DFT results

We ran optB86b-vdW on tantalum(III) nitride (Fm-3m, no. 225) (in the unit cell of VN) and found that its density of states within about 0.2 eV of the Fermi energy is 0.309 states/eV per atom and its mean Fermi velocity ⟨vF⟩ is 12.06 10⁵ m/s.
When ZrMoN2 (P3m1, no. 156) (in the unit cell of TiMoN2) is calculated with r2SCAN meta-GGA, the density of states within about 0.2 eV of the Fermi energy is 0.445 states/eV per atom and the mean Fermi velocity ⟨vF⟩ is 2.496 10⁵ m/s.
We ran DFT (PBE) on zirconium(IV) oxide (P4_2/nmc, no. 137) (biaxial ε∥ = +0.75%, (110) plane) and found that its perpendicular strain ε⊥ along the (110) normal is -0.307 %.
When WMo3Se4Te4 (Imm2, no. 44) (biaxial ε∥ = +2.25%, (010) plane) is calculated with rVV10, the a-axis lattice constant is 3.552 angstrom, the b lattice parameter is 27.33 angstrom, the c lattice constant is 6.134 angstrom, the crystallographic density Dx is 7.239 g/cm³, the average nearest-neighbor distance ⟨dNN⟩ is 2.651 angstrom and the shortest center-to-vertex distance in the W coordination polyhedron is 2.602 angstrom.
We ran MACE-MPA-0 (machine-learned potential) on CaCdO2 (Pmma, no. 51) (in the unit cell of CaPbO2) and found that its ω_max(Γ) of the simulation cell is 328.5 cm⁻¹.
When calcite-type vanadium(III) borate (biaxial ε∥ = -1%, (0001) plane) is calculated with SCAN, the maximum spin magnetic moment on a single atom is 1.897 μB.
When TaMoS4 (P-6m2) is calculated with DFT-LDA, the elastic stiffness constant C33 is 76.85 GPa and the elastic stiffness constant C44 is 17.80 GPa.
When ruthenium tetraoxide (C2/c, no. 15) (uniaxial strain ε = -0.8% along [001]) is calculated with r²SCAN+D3(BJ), the a-axis lattice constant is 9.148 angstrom, the b lattice parameter is 4.313 angstrom, the c lattice constant is 8.205 angstrom, the crystallographic density Dx is 3.782 g/cm³, the average nearest-neighbor distance ⟨dNN⟩ is 1.688 angstrom and the shortest center-to-vertex distance in the O coordination polyhedron is 1.688 angstrom. When unstrained RuO4 (monoclinic, C2/c) is measured, the density is 3.29 g/cm³ (298 K).
When FeScO3 (R32, no. 155) (at 4 GPa) is calculated with HSE06 hybrid DFT, the net spin moment is 0.0 μB/atom.
When GdFe4C (P6/mmm, no. 191) is calculated with PBE+U, the net spin moment is 0.0 μB/atom.
We ran PET-OMat-S (machine-learned potential) on GeSe2 (I-42d) (+3% uniaxial strain along [001]) and found that its lowest optical-branch frequency at the BZ center (negative for an imaginary mode) is 46.16 cm⁻¹.
When ordered Ga1.5Al0.5O3 (Cm, no. 8) (uniaxial strain ∥ [100]: +3.6%, transverse dimensions constant) is calculated with DFT (PBEsol), the average nearest-neighbor distance ⟨dNN⟩ is 1.874 angstrom, the shortest center-to-vertex distance in the Ga coordination polyhedron is 1.848 angstrom and the maximum distance from Ga to its first-shell neighbors is 2.081 angstrom.
We ran DFT (PBEsol) on BaSrIrO4 (I4mm, no. 107) (biaxial ε∥ = +1.6%, (001) plane) and found that its density of states within about 0.2 eV of the Fermi energy is 0.568 states/eV per atom, its ΔE vs. the undeformed cell is 6.902 meV/atom and its mean in-plane stress (negative in compression) is 4.872 GPa.
When tetragonal plumbous oxide (biaxial ε∥ = -0.5%, (001) plane) is calculated with PBE+D3(BJ), the ΔE vs. the undeformed cell is 0.379 meV/atom and the mean in-plane stress (negative in compression) is -0.579 GPa.
We ran Tersoff (force field) on ordered Ge0.1Si0.9 (I-4, no. 82) (biaxial ε∥ = -0.8%, (001) plane) and found that its ΔE vs. the undeformed cell is 1.152 meV/atom and its mean in-plane stress (negative in compression) is -1.145 GPa.
When Y5AlN6 (P-6m2, no. 187) is calculated with AM05, the calculated band-gap energy is 0.8 eV.